MACE-MPA-0 (machine-learned potential) predicts that monoclinic HfPd$_2$Au$_6$ (space group C2/m) has an atomic volume of 18 Å³ per atom.
r²SCAN gives a Li$_{Si}$ center (6-fold site) in benitoite-type BaSi$_4$O$_9$ (sublattice concentration 1/8) a computed maximum gap around the Fermi energy of 4.772 eV and a computed energy separation between the highest filled and lowest empty states of 0.000 eV.
HSE06 predicts that SrCaRu4Ga10 (space group C2/m) has a heat of formation of -0.4 eV per atom.
HSEsol predicts that tetragonal MgLa$_2$CBi (space group P4/mmm) has a N(E) within ~0.4 eV of E$_F$ of 0.348 states/eV per atom.
r²SCAN gives monoclinic Sr$_2$SnO$_2$S$_2$(010) (space group C2/m) (slab thickness = 3.8 Å) a valence band maximum below the vacuum level of 6.6 eV.
GGA-PBEsol predicts that Be substituting for Mn in MnB (space group Cmcm) (1 in 12) has a N(E) within ~0.4 eV of E$_F$ of 0.663 states/eV per atom, a spin polarisation in the vicinity of the Fermi level of 22.00 %, a total spin magnetic moment of the cell of 15.39 μ_B and a maximum local spin moment of 1.695 μ_B.
r²SCAN gives orthorhombic SrLaAgSSe$_2$ (space group Cmcm) a lattice parameter along the a axis of 4.272 angstrom, a lattice constant b of 13.73 angstrom and a unit cell dimension c of 10.85 angstrom.
LDA gives a neutral Rh$_{Co}$ center in tetragonal Ti$_4$RhCo (space group P4/mmm) (24 atoms per supercell) a N(E) within ~0.4 eV of E$_F$ of 0.780 states/eV per atom.